Rh-Ir-Cu compound Rh₁₂Ir₃Cu (P4/mmm); r2SCAN meta-GGA; spectral extent of optical hyperbolicity 0.00 eV; ⟨ε2^inter⟩ (800–2500 nm) 104
Mg-Au-In-Sn compound Mg₂Au₄InSn (R3̄m); r2SCAN meta-GGA; spectral extent of optical hyperbolicity 0.00 eV; ⟨ε2^inter⟩ (800–2500 nm) 67
La₂Pt₃Al₄Si (lanthanum platinum aluminum silicide) (P4̄m2); r2SCAN meta-GGA; spectral extent of optical hyperbolicity 0.00 eV; ⟨ε2^inter⟩ (800–2500 nm) 39
Ag-Cu-In compound Ag₂CuIn (I4̄m2); r2SCAN meta-GGA; spectral extent of optical hyperbolicity 0.00 eV; ⟨ε2^inter⟩ (800–2500 nm) 9.7
Nd₅Co₂₁B₄ (neodymium cobalt boride) (P6/mmm); r2SCAN meta-GGA; spectral extent of optical hyperbolicity 0.00 eV; ⟨ε2^inter⟩ (800–2500 nm) 51
Sr-Y-Cu compound SrYCu₂ (Amm2); r2SCAN meta-GGA; spectral extent of optical hyperbolicity 0.00 eV; ⟨ε2^inter⟩ (800–2500 nm) 44
Ba₂Pd₃AuGe₄ (barium palladium gold germanide) (P4̄m2); r2SCAN meta-GGA; spectral extent of optical hyperbolicity 0.00 eV; ⟨ε2^inter⟩ (800–2500 nm) 35
Y-Mg-Ag compound YMg₄Ag₅ (P4/mmm); r2SCAN meta-GGA; spectral extent of optical hyperbolicity 0.00 eV; ⟨ε2^inter⟩ (800–2500 nm) 23
Li-W-Rh compound Li₃WRh₄ (I4/mmm); r2SCAN meta-GGA; spectral extent of optical hyperbolicity 0.00 eV; ⟨ε2^inter⟩ (800–2500 nm) 51
La₂Pd₄Ge₃Sb (P4̄m2); r2SCAN meta-GGA; spectral extent of optical hyperbolicity 0.00 eV; ⟨ε2^inter⟩ (800–2500 nm) 30
V2Co9Zn (P4/mmm); r2SCAN meta-GGA; spectral extent of optical hyperbolicity 0.00 eV; ⟨ε2^inter⟩ (800–2500 nm) 54
SrZn3In9 (C2/m); r2SCAN meta-GGA; spectral extent of optical hyperbolicity 0.00 eV; ⟨ε2^inter⟩ (800–2500 nm) 90
Sr-La-Rh compound SrLa₂Rh₉ (R3̄m); r2SCAN meta-GGA; spectral extent of optical hyperbolicity 0.00 eV; ⟨ε2^inter⟩ (800–2500 nm) 53
RbYCu₂Sb₂ (rubidium yttrium copper antimonide) (P3̄m1); r2SCAN+rVV10; spectral extent of optical hyperbolicity 0.38 eV; ⟨ε2^inter⟩ (800–2500 nm) 1.7
Ca-Sc-Ru compound CaSc₂Ru (P4/mmm); r2SCAN meta-GGA; spectral extent of optical hyperbolicity 0.00 eV; ⟨ε2^inter⟩ (800–2500 nm) 20
Sr-Rh-Zn compound SrRh₂Zn₂ (I4/mmm); r2SCAN meta-GGA; spectral extent of optical hyperbolicity 0.00 eV; ⟨ε2^inter⟩ (800–2500 nm) 38